First-principles data

Task: estimate the r2SCAN meta-GGA result for the Sc_Si defect in zinc-blende carborundum (lowest-energy configuration for each charge state) (remark: not checked against measurements).
Answer: relaxation volume (charge state -1, electron reservoir at the VBM) 10.0 Å³, relaxation volume (charge state -1, electron reservoir at the CBM) 10.5 Å³, ∂E^f/∂ε_biax, (001) plane, tensile ε > 0, q = -1, EF = VBM -191 meV/% and linear coefficient of E_f(ε) for uniaxial stress in the [110] direction, ε > 0 in tension, charge state -1, εF at the VBM -102 meV/%

Q: What does HSE06 hybrid DFT give for Ba on Hf's site next to Sn on Hf's site in monoclinic HfO2 [P21/c] (in its lowest form at each charge) (remark: not checked against measurements)?
A: The relaxation volume (charge state -1, electron reservoir at the VBM) is 19.5 Å³ and the relaxation volume (charge state -1, electron reservoir at the CBM) is 19.5 Å³.

Q: What does DD-r2SCAN give for the Al_Zr-Al_Zr complex in monoclinic zirconium(IV) oxide [P21/c] (lowest-energy configuration for each charge state) (remark: not checked against measurements)?
A: The V_rel (q = 0) is -9.1 Å³, the rate of change of formation energy with (001) in-plane biaxial tensile strain at charge 0 is 401 meV/% and the strain derivative of the defect formation energy under uniaxial tension along [100], charge state 0 is 74 meV/%.

Task: estimate the DD-r2SCAN result for the Pt_Si-As_Si complex in diamond cubic elemental silicon (lowest-energy configuration for each charge state).
Answer: V_rel (q = 0) 0.4 Å³, minimum dE_f/dε over defect orientations for biaxial tensile strain in the (001) plane, charge state 0 -58 meV/%, maximum dE_f/dε over defect orientations for biaxial tensile strain in the (001) plane, charge state 0 24 meV/%, strain derivative of the defect formation energy for uniaxial stress along [110] (tensile strain positive), charge state 0, minimum over defect orientations -52 meV/% and strain derivative of the defect formation energy for uniaxial stress along [110] (tensile strain positive), charge state 0, maximum over defect orientations 71 meV/%

Q: What does HSE06 hybrid DFT give for the Pt_In defect in zinc-blende indium monophosphide [F-43m] (lowest-energy configuration for each charge state) (remark: the spin is unsure)?
A: The relaxation volume (charge state +1, electron reservoir at the VBM) is -12.8 Å³, the relaxation volume (charge state +1, electron reservoir at the CBM) is 1.4 Å³, the lower bound over defect orientations of the formation energy change per unit tensile biaxial strain in the (001) plane, charge +1, Fermi level at VBM is -15 meV/%, the maximum dE_f/dε over defect orientations for biaxial tensile strain in the (001) plane, q = +1, EF at the VBM is 85 meV/%, the dE_f/dε for uniaxial stress ∥ [110] (ε > 0 in tension, q = +1, EF = E_VBM, min. over orientations) is -7 meV/% and the maximum strain derivative of the defect formation energy over orientations, uniaxial tension along [110], charge state +1, Fermi level at the VBM is 42 meV/%.

Task: estimate the HSE06 hybrid DFT result for the Mg_Al-Cl_O complex in α-aluminum(III) oxide [R-3c] (lowest-energy configuration for each charge state) (remark: not checked against measurements).
Answer: V_rel (q = 0) 15.2 Å³, rate of change of formation energy with (001) in-plane biaxial tensile strain at charge 0 -392 meV/%, strain derivative of the defect formation energy for uniaxial stress along [100] (tensile strain positive), charge state 0, minimum over defect orientations -149 meV/% and strain derivative of the defect formation energy for uniaxial stress along [100] (tensile strain positive), charge state 0, maximum over defect orientations -122 meV/%

Q: What does DFT (PBEsol) give for Au on Nb's site next to a vacancy of Nb in Nb [Im-3m] (in the lowest form on its migration path) (remark: this method missed its lab check)?
A: The V_rel is -9.0 Å³.

Q: What does HSE06 hybrid DFT give for the Sc_Zn defect in wurtzite zinc monoxide [P63mc] (lowest-energy configuration for each charge state) (remark: not checked against measurements)?
A: The relaxation volume (charge state +1, electron reservoir at the VBM) is 5.9 Å³, the relaxation volume (charge state +1, electron reservoir at the CBM) is 8.5 Å³, the ∂E^f/∂ε_biax, (001) plane, tensile ε > 0, q = +1, EF = VBM is -89 meV/% and the linear coefficient of E_f(ε) for uniaxial stress in the [100] direction, ε > 0 in tension, charge state +1, εF at the VBM is -25 meV/%.